Simulation summary

Nb1 Si4 W1 (C2/m, No. 12), substitutional Ta impurity at the Nb site, site fraction 1/6
functional: DFT (LDA)
density of states within about 0.4 eV of the Fermi level: 0.266 states/eV per atom

IrCu7 (P4/mmm), neutral Ir vacancy, 32-atom cell
functional: DFT (LDA)
density of states within about 0.4 eV of the Fermi level: 0.444 states/eV per atom